{"compound": "monoclinic Sr₉Ge₂S₈", "space_group": "P2, monoclinic", "method": "r²SCAN", "bulk modulus B0 [GPa]": 41}
{"compound": "BaPtO3", "space_group": "Pbca", "method": "r²SCAN", "bulk modulus B0 [GPa]": 78}
{"compound": "trigonal FeRh₃Zn₂", "space_group": "P3̄m1, trigonal", "method": "r²SCAN", "bulk modulus B0 [GPa]": 204}
{"compound": "hexagonal LiMgOF", "space_group": "P6̄m2, hexagonal", "method": "r²SCAN", "bulk modulus B0 [GPa]": 101}